Computed values

| crystal | space group | system | theory | remark | result |
|---|---|---|---|---|---|
| (101) face of alpha-cristobalite SiO2 carrying 4.9 hydroxyls per square nanometre as single silanols | - | adsorbed product of the step O-Hf(MeCp)2(OMe)* + H → O-Hf(MeCp)2* + MeOH (earlier: Hf(MeCp)2Me(OMe) binds at O-H and loses Me as CH4), coverage 0.61 per nm² | r2SCAN on r2SCAN+rVV10 geometries | the product may have lower forms | ΔVL on adsorption with respect to the adsorbate-free substrate -0.42 eV |
| gas-phase ion-pair formation e⁻ + RhCp(CO) → Rh(CO)⁺ + Cp⁻ + e⁻ | - | - | ωB97M-V//ωB97X-D3(BJ) | not checked against measurements; unsure, as CCSD(T) disagrees; a ground state's spin is unsure | thermodynamic threshold energy at 0 K 8.74 eV |
| zinc-blende GaAs | F-43m | vanadium (V, which isn't a vacancy) on Ga's site, net spin 2 μB at charge 0 and 3 μB at charge -1 | HSE06 + one-dimensional multiphonon theory | from an extrapolated curve; such values missed their lab check badly, and real capture can be far faster | direct multiphonon electron capture cross-section at 300 K, charge state 0 1.5e-15 cm²; direct multiphonon electron capture cross-section at 150 K, charge state 0 2.8e-15 cm²; direct multiphonon electron capture cross-section at 450 K, charge state 0 1e-15 cm²; electron trapping coefficient at 300 K via direct multiphonon emission, trap charge state 0 prior to capture 7e-08 cm³/s; apparent activation energy for thermally activated electron capture, from σn(T) near 300 K, capture at charge 0 -0.02 eV |
| low-density a-InGaZnO4 (5.53 g/cm³) with interstitial Cl | - | at a site where it rests at charge -1 as a chloride ion, with Cl bonded to Zn at 2.30 Å, Zn at 2.51 Å, In at 2.77 Å, Fermi level at the conduction band minimum, against ½Cl2 | DD-PBE0 | a learned potential made the glass; not checked against measurements; one site in one model | charged-state formation energy (q = -1) -0.98 eV |
| gaseous NF2Br | - | name: bromodifluoroamine | ωB97M-V//ωB97X-D3(BJ) | - | energy change on structural relaxation of the cation after vertical ionization -0.72 eV; change in anion energy upon optimization from the neutral structure to loosely bound fragments -1.89 eV |
| star-C4 adsorbed on Al/Ir-terminated IrAl(110) | - | star-C4: three bare carbon atoms around a fourth | rev-vdW-DF2 | - | shortest C-Al distance (adsorbate C, surface Al) 2.00 Å; shortest C-Ir distance (adsorbate C, surface Ir) 1.85 Å; maximum C-C bond length within the adsorbate 1.48 Å |
| the gas-phase reaction GaMe2(nPr) → GaHMe2 + propene | - | - | ωB97M(2)//PBE0-D3(BJ) | the same calculation in ωB97M-V missed its lab check | ΔH‡ (298 K), one step 137.8 kJ mol⁻¹ |
| Si | - | interstitial osmium atom (Os_i), charge -1, spin 1/2, about D2d symmetry, nucleus: Si with 4 Si at 2.35 to 2.36 Å, 5.95 Å from the atom with the most spin, mean of 4 alike | DD-PBE0 on HSE06 geometries | the isotropic part lacks core polarization | ²⁹Si isotropic hf coupling (Axx + Ayy + Azz)/3 2.27 MHz; silicon-29 dipolar hyperfine coupling constant (A∥ − A_iso)/2 -0.14 MHz |
| a-C:H (36 at.% H, C96H54) | - | reaction C=C + H2O → C(OH)-CH of one molecule with one C=C bond, at one 1.34 Å bond picked as typical, with the attacked C bonded to 1 H and 2 C, and the double bond's other C to 3 C at angles of 117° and 126° to the bond | r2SCAN+rVV10 | this method missed its lab check on reaction energies; the glass is a bond-switching model | ΔE_rxn (vs. free molecule + empty glass, negative = favourable) 0.85 eV |
| SrSn3 | R-3m, #166 | r2SCAN structure | HSE06 + Boltzmann transport with a constant mean free path | the same calculation in r2SCAN missed its lab check | single-band carrier concentration at 295 K from the absolute value of the mean RH 0.866 ×10²² cm⁻³; Hall mobility at 295 K divided by the mean free path in nm 2.60 cm²/Vs |
| reaction 2 RuSi(s) + RuO4(g) → 2 SiO2(s) + 3 Ru(s) | - | - | rev-vdW-DF2 | this method missed its lab check, putting depositions too far uphill | reaction energy without zero-point or thermal corrections -11.73 eV; thermodynamic driving force as ΔG of reaction at 200 °C, each gas at 1 bar -10.51 eV; thermodynamic driving force as ΔG of reaction at 300 °C, each gas at 1 bar -10.29 eV; thermodynamic driving force as ΔG of reaction at 400 °C, each gas at 1 bar -10.06 eV |
| hydroxylated monoclinic HfO2(-111), with 2.3 terminal OH and 2.3 bridging OH per nm² | - | Si atom (in Cl5Si2; bonded to 3 Cl and Si) of the adsorbed product of the step O-H* + Si2Cl6 → O-Si(SiCl3)Cl2* + HCl (SiCl3 = trichlorosilyl), coverage 0.76 per nm² | r2SCAN on r2SCAN+rVV10 geometries | the product may have lower forms | ground-state q_Bader(Si) 1.95 e; net Bader charge of the core-ionized silicon atom, core-hole charge included 1.37 e; Bader electron gain ΔN of the adsorbate in response to core ionization (overestimates the transferred charge) 0.16 |